Simulation summary

an extra C atom in amorphous Ru37Ta37N26 (mean over cells, at the highest saddle of the easiest endless path) was studied in DFT (r2SCAN) (remark: a learned potential made the glass), where its d$_{min}$(C–host) equals 1.85 Å and its carbon coordination number equals 4.3.